Simulation summary

Rb6OTe2 (Fm-3m, no. 225), cell parameters taken from Cs6OTe2 by r2SCAN+D3(BJ)-ATM -> static εr 12.1
Mg2Cd2SeS3 (P1) by r²SCAN -> static εr 9.0